First-principles data

Crystal  System  Method  Remark  Length of the shortest ruthenium–ruthenium bond [Å]  max. Ru-Ru bond distance [Å]  Ru–Cl bond length to the adsorbate [Å]  Ru–Sn bond length to the adsorbate [Å]
clean Ru(0001) surface  surface Ru atom (bonded to 9 Ru, and to Cl and Sn of the adsorbate; level with the adsorbate-free surface's top heavy atom) beside reacted SnCl4 (split into Sn (on Ru) and 4 × Cl (on Ru)), coverage 0.99 per nm²  r2SCAN+rVV10  other products may be lower  2.60  2.75  2.50  3.14